DFT results

V2TiSe4Te2 [P-6m2] by rev-vdW-DF2 => formation energy -0.6 eV per atom
CoLa2C2 [I4/mmm] by AM05 => density of states within about 0.2 eV of the Fermi level 0.854 states/eV per atom, largest spin moment on one atom 0.000 μB
Cs2MgSnSe4 [I-42m] by DFT-r2SCAN (remark: without LO-TO splitting) => highest zone-center phonon frequency 283 cm⁻¹
ordered Hf0.5Ti1.5Sn [P-3m1], P-3m1 order with 57% unlike pairs by rSCAN (remark: doubtful: it includes the strain energy of another functional's geometry) => energy relative to the P-6m2 order -72.38 meV/atom
La6FeBi2 [P-62m] by DFT-PBEsol => density 8.068 g/cm³, mean distance to the nearest neighbour 3.134 Å, lattice constant a 8.634 Å, lattice constant c 4.168 Å, mean distance from the La site to its first shell of neighbours 3.458 Å
Sr2Mg2ZnGa3Si4 [Cm] by PET-OMat-S (machine-learned potential) (remark: without LO-TO splitting) => highest zone-center phonon frequency 260 cm⁻¹
MgBeSnPbAs4 [C2] by DFT-PBEsol => formation energy -0.1 eV per atom
KNaPH [P3m1], +1.5% uniaxial strain along [11-20] by DFT-HSE06 => volume 23 Å³ per atom